hexagonal Pd₂Si in P6̄2m (Fe₂P-type crystal, [0001] tensile test, cell otherwise free to relax) was studied in r2SCAN (remark: past the first instability in r2SCAN), where its bond distance r_Pd–Si (bond with the largest elongation, ε_tensile = 12.5%) equals 2.552 Å, its bond distance r_Pd–Si (bond with the largest elongation, ε_tensile = 15%) equals 2.579 Å, its bond distance r_Pd–Si (bond with the largest elongation, ε_tensile = 17.5%) equals 2.607 Å, its bond distance r_Pd–Si (bond with the largest elongation, ε_tensile = 20%) equals 2.637 Å, its bond distance r_Pd–Si (bond with the largest elongation, ε_tensile = 22.5%) equals 2.667 Å and its bond distance r_Pd–Si (bond with the largest elongation, ε_tensile = 25%) equals 2.698 Å.